First-principles data

Within r2SCAN, AuSbO2 in R-3m (-1% biaxial strain in the (0001) plane) is found to have a lattice constant a of 3.576 Å, a density of 8.542 g/cm³, a shortest distance from Sb to its first shell of neighbours of 2.317 Å, a longest distance from Sb to its first shell of neighbours of 2.317 Å and a strain normal to the (0001) plane of 0.992 %.